We ran LDA on Co solute at the fcc Ir Σ3 (112)[1-10] STGB (occupying Ir lattice sites, 1.38 solutes per nm²) and found that its magnetic moment of the Co solute is 1.01 μB.